{"compound": "Ru(0001) surface with a 1/4 ML p(2×2) oxygen adlayer in hcp hollow sites", "system": "Cl atom (bonded to 3 Ru of the surface; one of 2 alike) of reacted SiMeCl3 (split into CH3ClSi (on O and Ru) and 2 × Cl (on Ru)), coverage 0.99 × 10¹⁴ cm⁻²", "method": "PBEsol ΔSCF on r2SCAN+rVV10 geometries", "remark": "not checked against measurements; other products may be lower", "core-level Cl 2p3/2 binding-energy shift (relative to Cl bonded to Si in gaseous SiMeCl3, after adding the adsorbate-free surface's work function) [eV]": -2.34}
{"compound": "In2O3(111) (bixbyite, clean surface)", "system": "Cl atom (in Cl4Ta; bonded to Ta, and to In of the surface; Cl-Ta 2.55 Å, Cl-surface In 2.51 Å) of reacted TaCl5 (split into Cl4Ta (on In and O) and Cl (on In)), coverage 0.56 × 10¹⁴ cm⁻²", "method": "r2SCAN ΔSCF on r2SCAN+rVV10 geometries", "remark": "not checked against measurements; other products may be lower", "core-level Cl 2p3/2 binding-energy shift (relative to Cl bonded to Ta in gaseous TaCl5, a mean over 5 such atoms) [eV]": -1.88, "initial-state part of the Cl 2p3/2 shift (relative to Cl bonded to Ta in gaseous TaCl5, a mean over 5 such atoms) [eV]": -0.73, "final-state (screening) part of the Cl 2p3/2 shift (relative to Cl bonded to Ta in gaseous TaCl5, a mean over 5 such atoms) [eV]": -1.15}
{"compound": "hydroxylated MgO(111) surface with 13.1 bridging OH groups per nm²", "system": "Cl atom (bonded to Si; accepting 2 H bonds from O; Cl-Si 2.25 Å) of intact adsorbed SiH2Cl2, coverage 1.09 × 10¹⁴ cm⁻²", "method": "PBEsol ΔSCF on r2SCAN+rVV10 geometries", "remark": "not checked against measurements; at best metastable, as a reacted form is lower; a bond of the surface opens", "core-level Cl 2p3/2 binding-energy shift (relative to Cl bonded to Si in gaseous SiH2Cl2) [eV]": -4.81}
{"compound": "hydroxyl-covered monoclinic HfO2(-111) with OH densities of 2.3 nm⁻² (terminal) and 2.3 nm⁻² (bridging)", "system": "Cl atom (bonded to In, and to Hf of the surface; one of 2 alike) of intact adsorbed InCl3, coverage 0.76 × 10¹⁴ cm⁻²", "method": "PBEsol ΔSCF on r2SCAN+rVV10 geometries", "remark": "not checked against measurements", "core-level Cl 2p3/2 binding-energy shift (relative to Cl bonded to In in gaseous InCl3) [eV]": -2.20}
{"compound": "pristine molybdenum (110) substrate", "system": "Cl atom (bonded to Si, and to Mo of the surface; one of 2 alike) of intact adsorbed SiMeCl3, coverage 0.89 × 10¹⁴ cm⁻²", "method": "RPBE ΔSCF on r2SCAN+rVV10 geometries", "remark": "not checked against measurements; at best metastable, as a reacted form is lower", "core-level Cl 2p3/2 binding-energy shift (relative to Cl bonded to Si in gaseous SiMeCl3, after adding the adsorbate-free surface's work function) [eV]": -1.16}
{"compound": "pristine platinum (111) substrate", "system": "Cl atom (bonded to 3 Pt of the surface; one of 2 alike) of the adsorbed product of the step WCl4* → WCl3* + Cl* (earlier: WCl5 dissociates at its bond to Cl), coverage 0.94 × 10¹⁴ cm⁻²", "method": "PBEsol ΔSCF on r2SCAN+rVV10 geometries", "remark": "not checked against measurements; the program warned about the relaxation's electronic state; the product may have lower forms", "core-level Cl 2p3/2 binding-energy shift (relative to Cl bonded to H in gaseous HCl, after adding the adsorbate-free surface's work function) [eV]": -3.10}
{"compound": "α-quartz SiO2(10-10) carrying 7.6 nm⁻² of vicinal silanols", "system": "Cl atom (bonded to Al) of intact adsorbed AlCl3, coverage 0.76 × 10¹⁴ cm⁻²", "method": "r2SCAN ΔSCF on r2SCAN+rVV10 geometries", "remark": "not checked against measurements", "core-level Cl 2p3/2 binding-energy shift (relative to Cl bonded to Al in gaseous AlCl3) [eV]": -1.67, "initial-state part of the Cl 2p3/2 shift (relative to Cl bonded to Al in gaseous AlCl3) [eV]": -0.98, "final-state (screening) part of the Cl 2p3/2 shift (relative to Cl bonded to Al in gaseous AlCl3) [eV]": -0.69}
{"compound": "(2×1)-reconstructed Si(100) surface with each dimer atom capped by one Br", "system": "Cl atom (in CH3AlCl; bonded to Al) of reacted AlMe2Cl (split into CH3AlBrCl (with Br from the slab, with no bond to the surface) and CH3 (on Si)), coverage 0.85 × 10¹⁴ cm⁻²", "method": "r2SCAN ΔSCF on r2SCAN+rVV10 geometries", "remark": "not checked against measurements; other products may be lower", "core-level Cl 2p3/2 binding-energy shift (relative to Cl bonded to Al in gaseous AlMe2Cl) [eV]": -1.35, "initial-state part of the Cl 2p3/2 shift (relative to Cl bonded to Al in gaseous AlMe2Cl) [eV]": 0.03, "final-state (screening) part of the Cl 2p3/2 shift (relative to Cl bonded to Al in gaseous AlMe2Cl) [eV]": -1.38}
{"compound": "bare θ-TaN(0001), ending in Ta", "system": "Cl atom (in Cl2Hf; bonded to Hf, and to Ta of the surface; one of 2 alike) of reacted HfCl4 (split into Cl2Hf (on Ta) and 2 × Cl (on Ta)), coverage 1.12 per nm²", "method": "RPBE ΔSCF on r2SCAN+rVV10 geometries", "remark": "not checked against measurements; the surface is metastable, as it has a lower form; other products may be lower", "core-level Cl 2p3/2 binding-energy shift (relative to Cl bonded to Hf in gaseous HfCl4, after adding the adsorbate-free surface's work function) [eV]": -1.98}
{"compound": "pristine cobalt (0001) substrate", "system": "Cl atom (in Cl4Ta; bonded to Ta, and to Co of the surface; one of 2 alike) of the adsorbed product of the step TaCl5 → TaCl4* + Cl*, coverage 1.19 × 10¹⁴ cm⁻²", "method": "RPBE ΔSCF on r2SCAN+rVV10 geometries", "remark": "not checked against measurements; the product may have lower forms", "core-level Cl 2p3/2 binding-energy shift (relative to Cl bonded to Ta in gaseous TaCl5, a mean over 5 such atoms, after adding the adsorbate-free surface's work function) [eV]": -2.31}
{"compound": "clean TiN(100) slab", "system": "Cl atom (in Cl2P; bonded to P, and to Ti of the surface; one of 2 alike) of reacted PCl3 (split into Cl2P (on Ti) and Cl (on Ti)), coverage 0.86 × 10¹⁴ cm⁻²", "method": "PBEsol ΔSCF on r2SCAN+rVV10 geometries", "remark": "not checked against measurements; other products may be lower", "core-level Cl 2p3/2 binding-energy shift (relative to Cl bonded to P in gaseous PCl3, after adding the adsorbate-free surface's work function) [eV]": -3.97}
{"compound": "clean monoclinic ZrO2(-111) slab", "system": "Cl atom (bonded to Ti, and to Zr of the surface; one of 3 alike) of intact adsorbed TiCl4, coverage 0.75 × 10¹⁴ cm⁻²", "method": "r2SCAN ΔSCF on r2SCAN+rVV10 geometries", "remark": "not checked against measurements", "core-level Cl 2p3/2 binding-energy shift (relative to Cl bonded to Ti in gaseous TiCl4) [eV]": -2.00, "initial-state part of the Cl 2p3/2 shift (relative to Cl bonded to Ti in gaseous TiCl4) [eV]": -0.79, "final-state (screening) part of the Cl 2p3/2 shift (relative to Cl bonded to Ti in gaseous TiCl4) [eV]": -1.21}